When a surface O atom (bonded to 3 Zn, and to Ga of the adsorbate; 1.7 Å below the adsorbate-free surface's top heavy atom) beside reacted GaEt3 (split into C4H10Ga (on O) and C2H5 (on Ga)) on bare amorphous InGaZnO4 (coverage 0.86 per nm²) is calculated with r2SCAN+rVV10 (remark: one small patch, and a learned potential made the glass; other products may be lower), the length of the shortest oxygen–zinc bond is 1.92 Å, the longest O–Zn bond length is 2.04 Å and the O(surface)-Ga(adsorbate) bond distance is 2.01 Å. When a free-standing (001) slab of monoclinic (P21/c) ZrO2 with 6 cation layers (εxx = εyy = -3%, clean slab) is calculated with r2SCAN+rVV10 (remark: not checked against measurements), the bond length averaged over cation layer 1 as counted from each of the two surfaces is 2.045 Å, the bond length averaged over cation layer 2 as counted from each of the two surfaces is 2.101 Å and the bond length averaged over cation layer 3 as counted from each of the two surfaces is 2.110 Å. When the gas-phase dissociative ionization e⁻ + C6H5Br → Ph + Br⁺ + 2 e⁻ (parent molecule: bromobenzene) is calculated with B2GP-PLYP-D3(BJ)//ωB97X-D3(BJ) (remark: this method's mean absolute error is over its lab check's limit), the thermodynamic energy threshold E_thr at 0 K is 15.17 eV. When the aqueous cleavage of the Si-C bond of Si(OH)3-C2H5 (a cluster model of a low-k film, as made or after a plasma) by HF (3 further explicit waters, etchant at 1 mol/L, associative path) is calculated with ωB97M-V/C-PCM//B3LYP-D4 (remark: this method missed its lab check), the ΔG‡(25 °C, largest rise from reactants or any earlier minimum) is 162.4 kJ mol⁻¹ and the log10 of the Eyring rate constant per bond (s⁻¹) at 25 °C and 1 M etchant is -15.7. We ran r2SCAN+rVV10 with HSE06 band edges on an O interstitial (O_i) in α-As2Se3 (remark: a lower state may be missing) and found that its zero-phonon line (ZPL) for hole capture at q = -2 is 1.31 eV, its Franck-Condon shift dFC for capture of a hole by a center of charge -2 is 0.63 eV and its emission bandwidth at 300 K for hole capture by a center of charge -2 is 0.43 eV. We ran ωB97M-V//ωB97X-D3(BJ) on XeF2⁺ → F⁺ + XeF in the gas phase (remark: not checked against measurements) and found that its dissociation energy at 0 K is 7.36 eV. When cyclo[CH2CH2CH2CH2CH2] on the Si termination of tetragonal MoSi2(112) is calculated with rev-vdW-DF2 (remark: this method missed its lab check on binding energies), the adsorption free energy in the harmonic approximation at 200 °C and 10 Pa is 0.72 eV, the adsorption free energy in the harmonic approximation at 300 °C and 10 Pa is 0.94 eV and the adsorption free energy in the harmonic approximation at 400 °C and 10 Pa is 1.17 eV. We ran r2SCAN+rVV10 on one Co adatom on strained Ru(0001) (εxx = εyy = +3%) (remark: this method missed its lab check on metal adatoms) and found that its adsorption energy referenced to the isolated gas-phase atom (negative if bound) is -4.197 eV. When H2O adsorbed on bare WC(0001), ending in W (coverage 1.14 per nm², intact) is calculated with r2SCAN+rVV10, the shortest adsorbate–surface O–W distance is 2.29 Å and the largest change in d(O–H) from the free to the adsorbed molecule is 0.009 Å. When the gas-phase reaction IrCp(C2H4)2 → IrCp(C2H4) + C2H4 is calculated with a collision-limit estimate on r2SCAN-D4//PBE0-D3(BJ) (remark: not checked against measurements), the log10 of an upper bound on the high-pressure rate constant in s⁻¹ at 200 °C is -4.2, the log10 of an upper bound on the high-pressure rate constant in s⁻¹ at 300 °C is -0.2 and the log10 of an upper bound on the high-pressure rate constant in s⁻¹ at 400 °C is 2.6. We ran dielectric-dependent range-separated hybrid r2SCAN on S vacancy in freestanding monolayer 1T-SnS2 (remark: a charge is only barely stable) and found that its most positive thermodynamically stable charge is 2 e and its q_min (stable charge states) is -2 e. When Au_Rh at the 60° 1/2⟨110⟩ dislocation in Rh (Fm-3m) (b = 1/2⟨110⟩, line direction ⟨110⟩, slip plane (111), defect spacing of 8.0 Å along the line) is calculated with GGA-PBEsol, the dNN(Au) at the dislocation core is 2.64 Å, the q_Löwdin(Au) at the dislocation core is 0.46 e, the distance from the dislocation core center to the most stable site is 3.0 Å and the excess Voronoi volume of its most stable site in the clean dislocation core is 7.3 %. We ran rev-vdW-DF2 on the reaction Ni(acac)2* + H* → Ni(acac)* + Hacac* on Ni/Si-terminated NiSi(111) precovered with 2.6 H per nm² (1.54 nm² cell, Hacac: acetylacetone (enol), acac: acetylacetonate) (remark: this method missed its lab check on clean surfaces' barriers; only an estimate, as no saddle converged; it binds differently on the clean surface; the clean surface's cell may differ in width; the clean surface's value is doubtful) and found that its transition-state destabilisation relative to the clean surface, both energies referenced to the gas (positive = less stable) is 1.25 eV. We ran harmonic transition-state theory on rev-vdW-DF2 on *SiHCH3 → *CH3 + *SiH on the Si-terminated (111) facet of C54-TiSi2 (remark: this method missed its lab check on barriers) and found that its log10 of the rate constant of the forward reaction in s⁻¹ at 200 °C is -2.2, its log10 of the rate constant of the forward reaction in s⁻¹ at 300 °C is 0.2, its log10 of the rate constant of the forward reaction in s⁻¹ at 400 °C is 2.0 and its log10 of the reverse rate constant in s⁻¹ at 300 °C, per site at unit coverages is 3.5. When an O atom (neighbours Zn at 1.96 Å (which has 4 O), In at 2.15 Å (5 O), In at 2.16 Å (6 O), In at 2.25 Å (6 O)) in amorphous In-Ga-Zn-O (In:Ga:Zn = 2:1:2) (non-defective cell, melt-quench realization 4) is calculated with r2SCAN ΔSCF (remark: not checked against measurements; a learned potential made the glass), the O 1s BE shift vs. mean O BE of the defect-free film is -0.04 eV. When the gas-phase dissociative electron attachment e⁻ + RhClBr2 → RhBr2⁻ + Cl is calculated with B2GP-PLYP-D3(BJ)//ωB97X-D3(BJ) (remark: not checked against measurements; a ground state's spin is unsure), the thermodynamic energy threshold E_thr at 0 K is -1.09 eV. We ran r2SCAN+SOC on LaMgCu2 (P63/mmc) (r2SCAN-relaxed structure) and found that its average Fermi velocity is 4.96 ×10⁵ m/s. We ran r²SCAN on a Ga atom (bonded to 5 O; 3.97 Å from the defect) at interstitial H (charge -1; as H on metal; nearest metals Ga at 1.7 Å, Ga at 2.0 Å, Ga at 2.2 Å, Ga at 2.7 Å and Ga at 2.9 Å) in amorphous Ga-Zn oxide (Ga:Zn = 5:1) (remark: not checked against measurements; a learned potential made the glass; usually not the lowest form at this charge; without the cell's charged background, about 0.2 eV higher per unit of positive charge; with the core hole its sign may differ) and found that its initial-state Ga 1s core-level binding energy shift relative to the Ga average in the defect-free film is -0.65 eV and its ΔEB(Ga 1s, initial state) with respect to the same site in the defect-free cell is -0.26 eV. We ran PBEsol+SOC + Landauer transport on B at the Σ5 (210)[001] symmetric tilt grain boundary in fcc Ir (interstitial, 6.05 solute atoms/nm²) (remark: the same calculation in r2SCAN missed its lab check on pure metals' clean boundaries; the solute changed the boundary's structure; may not be converged) and found that its added area-specific resistance vs. the undoped boundary is 0.413 fΩ m², its specific resistance (resistance × area) is 0.909 fΩ m², its average probability of electron reflection is 64.0 % and its Landauer G/A is 0.7041 ×10¹⁵ S/m². We ran ωB97M-V//r2SCAN+rVV10 on SiH3(OH) adsorbed on the α-cristobalite SiO2 (101) surface (4.9 single silanols nm⁻²) (associative (non-dissociative) adsorption at 0.61 nm⁻²) (remark: the same calculation in r2SCAN+rVV10 missed its lab check) and found that its E_ads (negative for stable adsorption) is -0.68 eV. We ran r2SCAN+rVV10 on the reaction Mo(CO)6 → Mo(CO)5* + CO at a full inhibitor layer of (dimethylamino)dimethyl(octyl)silane (bound by SiMe2(nOct)(NMe2) + H* → SiC10H23* + C2H7N; 2.7 per nm²), less one molecule per cell, on amorphous Al2O3 with 7.2 OH per nm² (1.11 nm² cell) (remark: not checked against measurements; one patch of a glass that a learned potential made; the slab has a lower form) and found that its reaction energy with the products still adsorbed, referenced to the separated reactants is 0.45 eV. We ran ωB97M-V//ωB97X-D3(BJ) on the gas-phase dissociation BiMe3 → BiMe2 + CH3 (remark: not checked against measurements) and found that its BDE at 0 K is 2.18 eV. We ran LAK on r2SCAN geometries on a Ga atom (bonded to 4 O; to 5 O without the defect; 3.86 Å from the defect) at interstitial H (charge +1; as a hydroxyl; nearest metals Zn at 2.4 Å, Zn at 2.4 Å, In at 2.7 Å, In at 2.8 Å and In at 2.8 Å) in amorphous In-Ga-Zn-O (In:Ga:Zn = 2:1:3) (remark: such values missed their lab check; a learned potential made the glass) and found that its ⁷¹Ga C_Q is -10.8 MHz. We ran r2SCAN+rVV10//rev-vdW-DF2 on the decomposition of chemisorbed or physisorbed CCN to surface-bound C2 and N on Al/Sc-terminated Al3Sc(111) (remark: the same calculation in rev-vdW-DF2 missed its lab check; the surface itself rearranges) and found that its ETS − EIS, with the adsorbed reactant as initial state is 1.00 eV. We ran ωB97M-V//ωB97X-D3(BJ) on the dissociative attachment process e + CFI → I⁻ + CF in the gas phase (remark: not checked against measurements) and found that its thermodynamic energy threshold E_thr at 0 K is -1.07 eV. When an O atom (bonded to 2 Zr at 2.02 to 2.04 Å and 1 W at 2.17 Å; 2.7 Å from the defect's centre; 2.1 Å into the orthorhombic Hf0.5Zr0.5O2 from the electrode's outer plane that the polarization points towards) at Cl on O's site (1.5 Å into the orthorhombic Hf0.5Zr0.5O2 from the electrode's outer plane that the polarization points towards) in a stack of W(001)/Hf0.5Zr0.5O2 (orthorhombic)/W(001) + 6.0 O/nm² is calculated with PBEsol ΔSCF on r2SCAN geometries (remark: atoms' shifts narrowly missed their lab check; one small model of the interface; the stack has a lower, rebuilt form; includes a wider rearrangement of the stack; the shift's zero is unsure by a few tenths of an eV), the core-level O 1s binding-energy shift (relative to the mean line 3 to 5.5 Å from the metal in the orthorhombic Hf0.5Zr0.5O2 without the defect) is -0.29 eV, the initial-state part of the O 1s shift (relative to the mean line 3 to 5.5 Å from the metal in the orthorhombic Hf0.5Zr0.5O2 without the defect) is 0.16 eV and the final-state (screening) part of the O 1s shift (relative to the mean line 3 to 5.5 Å from the metal in the orthorhombic Hf0.5Zr0.5O2 without the defect) is -0.45 eV. We ran ωB97M-V//ωB97X-D3(BJ) on gaseous MoCl3(OMe) (name: trichloro(methoxo)molybdenum) and found that its Mo 4d contribution to the orbital from which the electron is removed in vertical ionisation is 60 %, its Cl 3p contribution to the orbital from which the electron is removed in vertical ionisation is 31 %, its O 2p contribution to the orbital from which the electron is removed in vertical ionisation is 5 % and its RMS radius of the vertically ionized orbital is 1.7 Å. When the gas-phase dissociative ionization e⁻ + TiCp(NH2)2 → TiCp(NH2) + NH2⁺ + 2 e⁻ is calculated with ωB97M-V//ωB97X-D3(BJ) (remark: not checked against measurements), the thermodynamic energy threshold E_thr at 0 K is 14.96 eV. We ran r2SCAN+rVV10 on SiH3(NMe2) adsorbed on a free monolayer of WS2 (associative (non-dissociative) adsorption at 0.72 nm⁻²) and found that its adsorption-induced deformation energy of the surface is 0.00 eV, its ΔE_def of the adsorbate is 0.01 eV, its adsorbate-slab interaction energy, excluding deformation energies is -0.46 eV and its nonlocal dispersion contribution to the adsorption energy is -0.32 eV. We ran transition-state theory on r2SCAN+rVV10 on the reaction Si-C + HF → Si-F + H-C of one molecule with one Si-C bond in amorphous organosilica (SiCOH) with a quarter of its siloxane linkages replaced by Si-CH2-Si (represented by Si32C16O48H32) (one bond chosen for product stability, 1.87 Å long, coordination 2 O + 2 C at the attacked Si and 2 H + 2 Si at the leaving C, angles to the bond at that C 107°, 111°, 116°) (remark: not checked against measurements; the glass is a bond-switching model; no tunnelling or back reaction) and found that its log₁₀ A (pre-exponential factor A in s⁻¹, with zero-point correction, 900 °C) is 12.6. When Lu3Ir3Ga8 (Immm) (r2SCAN-optimized geometry with lattice parameters a < b < c) is calculated with HSE06 + Boltzmann transport with a constant mean free path (remark: not checked against measurements), the transverse orbital magnetoresistance Δρ/ρ at Bλ = 100 T nm (averaged over three axes) is 3.4 %, the transverse orbital magnetoresistance Δρ/ρ at Bλ = 1000 T nm (averaged over three axes) is 91 %, the longitudinal orbital magnetoresistance Δρ/ρ at Bℓ = 100 T nm, averaged over three axes is 1.6 % and the longitudinal orbital magnetoresistance Δρ/ρ at Bℓ = 1000 T nm, averaged over three axes is 28 %. We ran r2SCAN+rVV10 on the reaction Si-N + NH3 → Si-NH2 + H-N of one molecule with one Si-N bond in amorphous SiBCN with 8 at.% H (Si28B24N54C8H10 model) (single site selected for low ETS, d(Si–N) = 1.71 Å, attacked Si bonded to 2 N + 1 C, leaving N to 3 Si, ∠Si–N–Si = 112° and 114° from this bond) (remark: the glass is a bond-switching model; this glass's gap and easiest reactions may be those of defects) and found that its zero-point vibrational energy correction for the pre-reactive complex with respect to the separated molecule and glass is 0.15 eV.